Computed values

Q: What does DFT (PBEsol) give for Cu3AsS4 (P-43m) (+1% biaxial strain in the (111) plane) (remark: without LO-TO splitting)?
A: The highest phonon wavenumber at q = 0 (without LO–TO splitting) is 325 cm-1.

Q: What does DFT (PBEsol) give for ordered In₀.₅Al₀.₅Sb₀.₂₅As₀.₇₅ (P-4m2, tetragonal) (uniaxial [001] strain of +0.75%) (remark: without LO-TO splitting)?
A: The highest phonon wavenumber at q = 0 (without LO–TO splitting) is 346 cm-1.

Q: What does DFT (PBEsol) give for ordered Sr₀.₇₅Ba₀.₂₅S (P4/mmm, tetragonal) (remark: doubtful)?
A: The effective mass of electrons is 0.42 m_0.

Q: What does r2SCAN meta-GGA give for BiInMg (F-43m, cubic)?
A: The cell parameter a is 7.057 Å, the density is 6.579 g/cm3 and the average nearest-neighbor distance ⟨dNN⟩ is 3.056 Å.

Q: What does TPSS give for Cu₂MoTiGe₄ (P4mm, tetragonal)?
A: The electronic DOS in a window of about ±0.2 eV centered on the Fermi energy is 0.317 states/eV per atom.

Q: What does r2SCAN meta-GGA give for SrIrAl4Si2 (P4/mmm)?
A: The theoretical VBM–CBM gap is 0.00 eV.

Task: estimate the rVV10 result for SrTlFCl₂ (P2₁/m, monoclinic) (remark: doubtful).
Answer: hole effective mass (harmonic mean over directions) 2.159 m_0

Task: estimate the PBEsol+D3 result for LiLaS2 (R-3m) (remark: without LO-TO splitting).
Answer: highest phonon wavenumber at q = 0 (without LO–TO splitting) 304 cm-1

Q: What does r2SCAN meta-GGA give for AlSc₂Y₂N₅ (R3m, rhombohedral) (uniaxial [1-100] strain of +2%) (remark: without LO-TO splitting)?
A: The highest phonon wavenumber at q = 0 (without LO–TO splitting) is 661 cm-1.

Task: estimate the PET-OMat-S (machine-learned potential) result for GaCo₂Sc₃ (P4/mmm, tetragonal) (uniaxial [001] strain of -3.6%).
Answer: cell volume per atom 16.3 A^3/atom

Q: What does optPBE-vdW give for Li₃Sb (Fm-3m, cubic) ([110]–[001] shear strain: +3.6%)?
A: The lowest zone-center optical phonon frequency (negative if imaginary) is 145.3 cm-1.

Q: What does PET-OMAD-S (machine-learned potential) give for ordered In₀.₅Al₀.₅P₀.₂₅As₀.₇₅ (P3m1, trigonal)?
A: The κl,avg (300 K) is 11.53 W/m·K, the in-plane (⊥ c) lattice thermal conductivity at room temperature is 13.79 W/m·K, the κL along the c axis at room temperature is 7.009 W/m·K and the average lattice thermal conductivity of the isotopically pure crystal at room temperature is 11.54 W/m·K.

Task: estimate the HSE06+D3(BJ) result for C₂I₄S₂ (P2₁/c, monoclinic) (remark: without LO-TO splitting).
Answer: highest phonon wavenumber at q = 0 (without LO–TO splitting) 813 cm-1

Task: estimate the optB86b-vdW result for Co₃Cr (Pm-3m, cubic) (fixed CrPd₃ cell).
Answer: electronic DOS in a window of about ±0.4 eV centered on the Fermi energy 1.944 states/eV per atom, spin polarization around the Fermi energy -41.41 % and max. atomic spin moment ms 3.318 Bohr magnetons

Task: estimate the HSE06 hybrid DFT result for AlB2-type ZrB₂ (P6/mmm, hexagonal) (ε_biax = +0.5% in the (10-10) plane).
Answer: theoretical VBM–CBM gap 0.00 eV

Task: estimate the DFT (PBEsol) result for ordered AlSb₀.₇₅As₀.₂₅ (R-3m, rhombohedral).
Answer: formation enthalpy -0.04 eV per atom